Computed values

compound, system, functional, remark, log10 of the vapor pressure in Pa (25 °C), log10 of the vapor pressure in Pa (175 °C), log10 of the vapor pressure in Pa (225 °C), log10 of the vapor pressure in Pa (275 °C), sublimation temperature at a vapor pressure of 1 Torr [K]
solid Sc(C5HMe4)3 (C5HMe4 has SMILES Cc1c(C)c(C)[cH-]c1C), "hypothetical R-3 molecular crystal with 2 formula units in the primitive cell, packing taken from the Lu analog", rev-vdW-DF2, "this method missed its lab check on differences between like compounds; melting and decomposition are ignored; this method overstates metal-organics' vapor pressures, on average over tenfold; this functional's sublimation energies depend on the pseudopotentials", -8.1, 0.4, 2.1, 3.4, 500